compound, case, method, Ir-N distance (breaking bond) [Å], order of the breaking iridium-nitrogen bond from Mayer analysis, Si-Cl distance (breaking bond) [Å], order of the breaking silicon-chlorine bond from Mayer analysis, length of the forming Ir–Cl bond [Å], MBO(Ir···Cl) for the bond being formed
transition state of the gas-phase ligand exchange Ir(Me-amd)(CO)2 + SiH2Cl2 → IrCl(CO)2 + SiH2ClN(C(CH3)(NCH3))(CH3), "singlet path; Me-amd: N,N'-dimethylacetamidinate", ωB97X-D3(BJ), 2.09, 0.87, 2.19, 0.94, 3.23, 0.11